Within DLPNO-CCSD(T)/CBS//B3LYP-D4 plus ωB97M-V/SMD solvation, Si–Si bond cleavage in the silicon cluster model SiH3-SiH3 by H2F3⁻ in aqueous solution (3 extra explicit H2O, [etchant] = 1 M, associative pathway) (remark: this method missed its lab check) is found to have an overall free-energy barrier ΔG‡ (25 °C, largest climb from the reactants or any earlier minimum) of 103.6 kJ mol⁻¹ and a log10 of the per-bond transition state theory rate in s⁻¹ at 25 °C in 1 M etchant of -5.4.
the intermediate in the aqueous cleavage of the Si-O bond of Si(OH)3-OSn(OH)3 (a cluster model of a silicate of Sn) by HF (3 further explicit waters, etchant at 1 mol/L, associative path; at this point: adduct) was studied in ωB97M-V/SMD//B3LYP-D4, where its Si-O Wiberg bond order (bond to the leaving group) equals 0.46, its q_IAO(central Si) equals 1.93 e, its partial charge on the leaving oxygen from intrinsic atomic orbital analysis equals -0.85 e and its Si-F Wiberg bond order (new bond) equals 0.51.